DFT results

formula, symmetry, functional, remark, formation energy from the elements [eV per atom]
Ag2Au3In5Ni2, "Imm2, no. 44", DFT (r2SCAN), -, -0.1
BaSrTiRuO6, F-43m, DFT (r2SCAN), -, -2.7
RuTi5, "P63/mmc, no. 194", DFT (r2SCAN), -, -0.2
YLa2P2, "P4/mbm, no. 127", PET-OMAD-S (machine-learned potential), -, -1.3
In6AsP5, "P31m, no. 157", DFT (PBEsol), -, -0.2
WMo3Zr4Si4, "C2/m, no. 12", PET-MAD-S 1.6 (machine-learned potential), -, -0.7
Na4SnSe4, P-421c, DFT-LDA, -, -1.0
HfTi3Pd2, P4mm, DFT (r2SCAN), -, -0.5
ZnMg3O4, "Cm, no. 8", hybrid DFT (HSE06), -, -2.4
ZrGe3O8, "P2, no. 3", DFT (PBEsol), -, -2.1
ZnCa4Sr3, "P4/mmm, no. 123", DFT (r2SCAN), -, 0.0
CuRh6Mg5, "Immm, no. 71", hybrid DFT (HSE06), doubtful: it includes the strain energy of another functional's geometry, -0.5
cubic spinel Zn2GeO4, -, SevenNet-l3i5 (machine-learned potential), -, -1.5
AuCu4Mg2Zn2, Imm2, DFT (r2SCAN), -, -0.1
CaBa3Te4, "P2/c, no. 13", DFT (PBEsol), -, -1.7
UAsS, "P4/nmm, no. 129", hybrid DFT (HSE06), doubtful: it includes the strain energy of another functional's geometry, -1.5